[HSE06 on r²SCAN+rVV10 geometries] 8-formula-unit perovskite BaTiO₃ supercell with 2 K for Ba and 2 Nb for Ti, single quasirandom configuration, fully relaxed at zero pressure (remark: not checked against measurements): energy of formation from the perovskites, 0.75 BaTiO₃ + 0.25 KNbO₃ = 35.6 meV per formula unit